According to PET-OMAD-S+D3(BJ) (machine-learned potential), ordered Al0.125In0.125Ga0.75Sb (F-43m, cubic) has an atomic volume of 28.3 A^3/atom.